Computed values

Ge$_{2}$O$_{48}$PtSi$_{21}$ in C2, monoclinic; HSE; theoretical band gap: 2.14 eV
ScTaN2 in R-3m, (10-14) surface, slab: large; BEEF-vdW, on RPBE's structures; adsorption energy of O by BEEF-vdW: -1.50 eV
Ba2HoTaO6 in I4/m; r2SCAN (on a learned potential's structures, which DFT didn't relax again where its forces were small, with any size correction from that potential's own relaxations) (remark: here with no correction for the supercell's size); migration barrier for interstitial Cu along the easiest path: 1.284 eV
GaO$_{6}$Sc$_{3}$ in Ia$\bar{3}$, cubic; HSE; theoretical band gap: 4.42 eV
Fe$_{11}$Os$_{5}$(210) surface in P4/mmm, tetragonal; r²SCAN; surface energy: 2.97 J/m2
BaBe$_{2}$N$_{2}$ in I4/mcm, tetragonal; HSE; theoretical least direct gap: 2.38 eV
GaMn$_{6}$N$_{2}$Zn(111) surface in Fm$\bar{3}$m, cubic; r²SCAN; surface energy: 1.54 J/m2
D019 Ni$_{3}$Zr(10$\bar{1}$1) surface in P6$_{3}$/mmc, hexagonal, no spin; r²SCAN; surface energy: 2.54 J/m2
Ag2CuAsS4 in I-4; r2SCAN+rVV10; magnetic moment: 0.00 μB/atom
ordered AgGa$_{0.5}$Al$_{0.5}$S$_{2}$ in I$\bar{4}$, tetragonal, neutral Al monovacancy; r²SCAN; change of the net moment by a vacancy: 1 μB
AgCu$_{3}$Ga$_{4}$Te$_{8}$ in P1, triclinic; a search for surface states (r2SCAN+rVV10) (remark: may differ on a face or cut of like energy); theoretical reach of empty surface states into the gap: 0.00 eV; theoretical reach of filled surface states into the gap: 0.00 eV; theoretical part of the gap that surface states fill: 0.00 eV
CoIr$_{3}$ in P6$_{3}$/mmc, hexagonal; r²SCAN; magnetic moment: 0.85 μB/atom